oxygen interstitial (O_i) in amorphous InGaZnO₄, at a site where it rests at charge 0 as a peroxide ion, with O bonded to Ga at 1.86 Å, and O bonded to Zn at 2.01 Å, In at 2.15 Å
functional: HSE06 (relaxed in HSE06)
remark: a learned potential made the glass; not checked against measurements, and a related check on crystals missed; the RPA puts such levels lower in energy; one site in one model
(0/-2) transition level below the conduction band: 0.97 eV